Calculated properties

Compound  Symmetry  System  Theory  Electron affinity [eV]
HgCdTe2  Cm  (010) surface, ending in HgCdTe2 over HgCdTe2, from the bulk band edges  DFT-HSE06  4.74
Np(P2S6)2 (110) surface  No. 88  S-terminated, with 2 S, S, P, P and S beneath, from the bulk band edges  DFT-HSE06  4.88
elpasolite Rb2KFeF6 (100) surface  -  KFeF4-terminated, with F beneath, from the bulk band edges  DFT-HSE06  2.29
Ag3CuIn4Te8  P-4  (101) surface, ending in AgCu over 2 Te and Ag, from the bulk band edges  r²SCAN+rVV10  4.57